Calculated properties

Crystal  Symmetry  Functional  Largest local moment [Bohr magnetons]  net magnetization [T]  Lowest energy among non-FM spin configurations, referenced to FM [meV per magnetic atom]
VRbSe2  No. 2  r2SCAN+rVV10  1.47  0.00  -30